DFT results

According to OFR2, Co4Ta2Si3Ge (Amm2, no. 38) (lattice fixed to that of Co4V2Si3Ge) has a mean density of states in a window of roughly ±0.2 eV centred on EF of 0.505 states/eV per atom.